First-principles data

## Ag2ZnSiSe2Te2 in C2
MACE-MPA-0 (machine-learned potential) results
compression modulus: 42 GPa

## hexagonal CaLa2Ag6 intermetallic in P6/mmm, #191
DFT-HSE06 results
E_f: -0.26 eV/atom